DFT results

| compound | symmetry | system | functional | remark | result |
|---|---|---|---|---|---|
| NbC | Fm-3m | dissolved Ti, rich limits set by the pure elements or spontaneous vacancies, ignoring other compounds | DFT-r2SCAN | this method missed its lab check; this route is in doubt | activation energy for Nb-vacancy-mediated diffusion at equilibrium under Nb-rich conditions, referenced to the most stable site 8.10 eV; equilibrium activation energy Q for diffusion via Nb vacancies in the C-rich limit, measured from its lowest-energy site 8.04 eV |
| hydroxylated (101) face of α-cristobalite (SiO2) bearing 4.9 Q³ silanols per nm² | - | etch step (*O)3Si(NH2) + HCl(g) → (*O)3SiCl + NH3(g) (HCl replacing NH2), in-plane cell area of 1.63 nm² | RPBE//r2SCAN+rVV10 | not checked against measurements; a proton is already shared or passed in the adsorbed state | energy change on adsorption of the intact reactant (negative if bound) -0.48 eV |